Simulation summary

As6Mg4NiRh6 in #131 by r2SCAN → net spin moment 0.00 Bohr magnetons per atom
BeTcTi2 in #123 by r2SCAN → compression modulus 155 GPa
CsLa2O12RbTh2Ti2 in #1 by r2SCAN → mean atomic volume 14.9 Å^3/atom
LaPt4 in #191 by r2SCAN → shear modulus μ 44 GPa, Young's modulus 121 GPa
CoNi9 in #4 by r2SCAN → net spin moment 0.85 Bohr magnetons per atom; vs expt.: Co0.1Ni0.9 (alloy, fcc, Fm-3m): saturation moment per atom 0.712 μB (298 K)
AsCuSe(100) surface in #60 by r2SCAN → IP 4.52 eV
O8RbU2Y in #166 by r2SCAN → net spin moment 0.00 Bohr magnetons per atom
CoFe2NbSiTi in #36 by r2SCAN → theoretical band gap 0.00 eV
BiLu3S6 in #12 by r2SCAN+rVV10 → net spin moment 0.00 Bohr magnetons per atom
HfLaO6Ta in #31, non-spin-polarized by HSE06 → E_form -3.44 eV atom⁻¹
Cr2GaO6V in #15 by HSE06 → max. atomic moment 2.43 μ_B, saturation magnetization 0.00 T, energy of the lowest non-ferromagnetic order relative to the ferromagnetic state -32 meV per magnetic atom
BaO7Pr2Sc2(001) surface in #136, against: Si by r2SCAN+rVV10 (remark: from the mean of two faces 1.4 eV apart; 4f levels left out) → semilocal ionization energy 4.65 eV, electron affinity χ from a semilocal functional 0.53 eV
CoMn3MoN5 in P63mc, compare: mixture by LDA against the same mixture relaxed again → LDA energy relative to the mixture of competing phases -62 meV per atom
Co4O9Te2 in #147 by r2SCAN+U+rVV10 → shear modulus μ 41 GPa, Young's modulus 105 GPa
GaO8Ti3 in #12 by r2SCAN+U → mean atomic volume 10.4 Å^3/atom
AgBiS2 (silver bismuth sulphide) in #62 by r2SCAN+rVV10 → E_form -0.29 eV atom⁻¹; vs expt.: AgBiS2 (phase not stated): formation enthalpy -118.6 kJ/mol (298 K, EMF)
Ce4HfN8Sr2 in #139 by r2SCAN → E_form -1.31 eV atom⁻¹
Al3Fe5 in #47 by r2SCAN → E_form -0.18 eV atom⁻¹
Al3Co5Ti2 in #166 by r2SCAN → max. atomic moment 1.03 μ_B, saturation magnetization 0.00 T, absolute spin polarisation at the Fermi level 0.00 %, energy of the lowest non-ferromagnetic order relative to the ferromagnetic state -25 meV per magnetic atom
CaHfLaO6Sc in #4 by r2SCAN → shear modulus μ 87 GPa, Young's modulus 223 GPa
AgCa7F48Ge7P in #146 by r2SCAN → net spin moment 0.00 Bohr magnetons per atom
PbNiO3 (lead nickelate) in #148 by HSE06 → E_form -1.01 eV atom⁻¹
As4W5 in #87 by a learned potential, on slabs that it relaxed and DFT didn't → ⟨γ⟩_Wulff (MLIP-relaxed slabs, not DFT-relaxed) 1.58 J m-2, surface area share of the dominant form in the equilibrium morphology (slabs relaxed by ML potential, not DFT) 50 %, flatness of the equilibrium crystal shape from slabs relaxed with a machine-learning potential rather than DFT 1, elongation of the Wulff construction from slabs optimized with a machine learning interatomic potential but not with DFT 1.21, ECS sphericity from MLFF-relaxed slabs without DFT relaxation 0.91
Cu3Hf5In3Pt2Sn2 in #186 by r2SCAN+rVV10 → density 11.99 g/cc, formation energy ΔEcp relative to the most competing phases 92 meV per atom, cohesive energy (E_coh) 5.37 eV atom⁻¹, DOS(EF) 0.24 per eV per atom
As6BeSi3Zn2(10-4) surface in #5 by r2SCAN → E_surf 0.87 J m-2
AlV2O6F·2H2O in #12 by r2SCAN+rVV10 → mean atomic volume 9.8 Å^3/atom
In3Ga4Al5As12 in I-4 by HSE06 → theoretical band gap 1.63 eV
Sc8Al in Cmcm by r2SCAN → density 3.03 g/cc, formation energy ΔEcp relative to the most competing phases 61 meV per atom, cohesive energy (E_coh) 4.05 eV atom⁻¹, DOS(EF) 0.75 per eV per atom
B3Br3N3Sb in #31 by HSE06 → theoretical band gap 3.32 eV
Co2GaGeSc4 in #123 by r2SCAN → compression modulus 98 GPa
As13GaRe6 in #160 by r2SCAN → density 10.67 g/cc, formation energy ΔEcp relative to the most competing phases -8 meV per atom, cohesive energy (E_coh) 4.42 eV atom⁻¹
Ni3SbSn2 in #71 by r2SCAN → mean atomic volume 17.0 Å^3/atom